Simulation summary

Al2AsP (No. 156) by GW (G0W0 from LDA) => theoretical direct gap Eg,dir 2.314 eV
MoTe2, sheet by HSE06 => E_vac − E_CBM 3.6 eV
Al5CoW2 (No. 123) by MACE-MPA-0 (machine-learned potential) => stiffness matrix element C11 183.4 GPa, stiffness matrix element C12 187.9 GPa, stiffness matrix element C13 108.2 GPa, stiffness matrix element C33 320.7 GPa, stiffness matrix element C44 89.56 GPa
Sn2Te3S (No. 8) by PBEsol+D3(BJ) (remark: doubtful: it includes the strain energy of another functional's geometry) => heat of formation -0.2 eV atom⁻¹